DFT results

r²SCAN on HSE06 geometries gives a N interstitial in wurtzite zinc oxide in P63mc (charge +1, spin 1, about Cs symmetry, nucleus: Zn with 3 O at 1.92 to 1.93 Å and 1 N at 2.07 Å, 2.07 Å from the atom with the most spin, mean of 2 alike) a ⁶⁷Zn quadrupolar coupling constant CQ of 36.7 MHz and a Voronoi spin population of the atom of 0.054 electrons.

DD-PBE0 on HSE06 geometries predicts that Al on Zn's site next to interstitial O in InGaZnO4 in P2/m (Ga and Zn ordered in rows, charge 0, spin 1/2, about C1 symmetry, nucleus: Zn with 5 O at 2.00 to 2.22 Å, 2.38 Å from the atom with the most spin) (remark: this charge is never the stable one) has a ⁶⁷Zn quadrupolar coupling constant CQ of -9.60 MHz and a Voronoi spin population of the atom of 0.011 electrons.